First-principles data

When unstrained PbSnF4 (fluorite, Fm-3m) is measured, the band gap is 3.5 eV (quenched to room temperature). With HSE06@PBE, we obtain for PbSnF4 (space group C222_1) (+1% (010) biaxial strain) a calculated band gap E_g of 4.2 eV.